{"compound": "La2ScCu3Ge4", "space_group": "P-4m2", "method": "DFT-r2SCAN", "quadrupole coupling size (Sc) [MHz]": 3.73, "highest NQR line (Sc) [MHz]": 0.798}
{"compound": "C₂CsK", "space_group": "Pnma, no. 62", "method": "DFT-r2SCAN", "quadrupole coupling size (K) [MHz]": 1.77, "highest NQR line (K) [MHz]": 0.929, "field gradient Vzz (C) [×10²¹ V/m²]": -6.61, "field gradient's asymmetry (C)": 0.01}
{"compound": "CoO₆ReSr₂", "space_group": "P2₁/c, no. 14", "method": "r2SCAN+U", "quadrupole coupling size (Co) [MHz]": 98.8, "highest NQR line (Co) [MHz]": 20.5, "field gradient Vzz (Re) [×10²¹ V/m²]": 17.4, "field gradient's asymmetry (Re)": 0.75, "quadrupole coupling size (Re) [MHz]": 815, "highest NQR line (Re) [MHz]": 225}
{"compound": "Hf₆NSc", "space_group": "C2/c, no. 15", "method": "DFT-r2SCAN", "quadrupole coupling size (N) [MHz]": 0.222, "highest NQR line (N) [MHz]": 0.178}
{"compound": "CaRuZn", "space_group": "Imma, no. 74", "method": "DFT-r2SCAN", "quadrupole coupling size (Ru) [MHz]": 89.4, "highest NQR line (Ru) [MHz]": 26.4, "field gradient Vzz (Zn) [×10²¹ V/m²]": -9.05, "field gradient's asymmetry (Zn)": 0.57, "quadrupole coupling size (Zn) [MHz]": 26.7, "highest NQR line (Zn) [MHz]": 7.58}
{"compound": "GaGeZr", "space_group": "Cmcm, no. 63", "method": "DFT-r2SCAN", "quadrupole coupling size (Ga) [MHz]": 12.3, "highest NQR line (Ga) [MHz]": 6.28, "field gradient Vzz (Ge) [×10²¹ V/m²]": 15.7, "field gradient's asymmetry (Ge)": 0.39, "quadrupole coupling size (Ge) [MHz]": 74.2, "highest NQR line (Ge) [MHz]": 12.2}
{"compound": "F₆Ge₂Sr", "space_group": "C2/m, no. 12", "method": "r2SCAN+rVV10", "quadrupole coupling size (Ge) [MHz]": 84.5, "highest NQR line (Ge) [MHz]": 14.0}
{"compound": "GeMgZn", "space_group": "P4/nmm, no. 129", "method": "DFT-r2SCAN", "quadrupole coupling size (Zn) [MHz]": 3.82, "highest NQR line (Zn) [MHz]": 1.14}
{"compound": "HfPd9In2", "space_group": "P4/mmm", "method": "DFT-r2SCAN", "quadrupole coupling size (In) [MHz]": 16.4, "highest NQR line (In) [MHz]": 2.73}
{"compound": "CrNaS₄Sn", "space_group": "Pm, no. 6", "method": "DFT-r2SCAN", "quadrupole coupling size (Cr) [MHz]": 2.87, "highest NQR line (Cr) [MHz]": 1.55, "field gradient Vzz (Sn) [×10²¹ V/m²]": 0.93, "field gradient's asymmetry (Sn)": 0.22}
{"compound": "Br₄InMnNa", "space_group": "P2₁/m, no. 11", "method": "r2SCAN+U+rVV10", "quadrupole coupling size (Mn) [MHz]": 11.2, "highest NQR line (Mn) [MHz]": 2.97, "field gradient Vzz (In) [×10²¹ V/m²]": -2.96, "field gradient's asymmetry (In)": 0.66, "quadrupole coupling size (In) [MHz]": 55.2, "highest NQR line (In) [MHz]": 8.86}
{"compound": "SrRuZn3", "space_group": "C2/m", "method": "DFT-r2SCAN", "quadrupole coupling size (Ru) [MHz]": 42.4, "highest NQR line (Ru) [MHz]": 11.6}
{"compound": "AsCoV", "space_group": "P6̄2m, no. 189", "method": "DFT-r2SCAN", "quadrupole coupling size (Co) [MHz]": 25.6, "highest NQR line (Co) [MHz]": 5.45}
{"compound": "Br₂MnO₂Sn₂", "space_group": "C2/m, no. 12", "method": "r2SCAN+U+rVV10", "quadrupole coupling size (Br) [MHz]": 43.9, "highest NQR line (Br) [MHz]": 22.0}
{"compound": "VMoSb4", "space_group": "Cm", "method": "DFT-r2SCAN", "quadrupole coupling size (Mo) [MHz]": 3.29, "highest NQR line (Mo) [MHz]": 0.870}
{"compound": "Al₄Ba₂GaSi₃", "space_group": "P4̄m2, no. 115", "method": "DFT-r2SCAN", "quadrupole coupling size (Ga) [MHz]": 29.8, "highest NQR line (Ga) [MHz]": 14.9}
{"compound": "CuHf2F11", "space_group": "C2/c", "method": "DFT-r2SCAN", "quadrupole coupling size (Hf) [MHz]": 1413, "highest NQR line (Hf) [MHz]": 301}
{"compound": "HKO₇Se₂V", "space_group": "P2₁/m, no. 11", "method": "r2SCAN+U", "quadrupole coupling size (V) [MHz]": 9.94, "highest NQR line (V) [MHz]": 2.13, "field gradient Vzz (H) [×10²¹ V/m²]": 0.52, "field gradient's asymmetry (H)": 0.71, "quadrupole coupling size (H) [MHz]": 0.036, "highest NQR line (H) [MHz]": 0.033}
{"compound": "Ca2MnIr2", "space_group": "C2/c", "method": "DFT-r2SCAN", "quadrupole coupling size (Mn) [MHz]": 50.5, "highest NQR line (Mn) [MHz]": 14.7}
{"compound": "Cl₃LiV", "space_group": "C2/m, no. 12", "method": "r2SCAN+U", "quadrupole coupling size (V) [MHz]": 0.967, "highest NQR line (V) [MHz]": 0.207}
{"compound": "BaPuN2", "space_group": "P63/mmc", "method": "DFT-r2SCAN", "quadrupole coupling size (N) [MHz]": 0.663, "highest NQR line (N) [MHz]": 0.497}
{"compound": "BaMgO₂", "space_group": "Cmcm, no. 63", "method": "DFT-r2SCAN", "quadrupole coupling size (Mg) [MHz]": 2.06, "highest NQR line (Mg) [MHz]": 0.614}
{"compound": "F₈In₂Ta", "space_group": "P1̄, no. 2", "method": "r2SCAN+rVV10", "quadrupole coupling size (Ta) [MHz]": 1114, "highest NQR line (Ta) [MHz]": 223}
{"compound": "InMgMnO₄", "space_group": "P4₁22, no. 91", "method": "r2SCAN+U", "quadrupole coupling size (Mn) [MHz]": 30.8, "highest NQR line (Mn) [MHz]": 9.10, "field gradient Vzz (In) [×10²¹ V/m²]": -1.95, "field gradient's asymmetry (In)": 0.12, "quadrupole coupling size (In) [MHz]": 36.5, "highest NQR line (In) [MHz]": 6.07}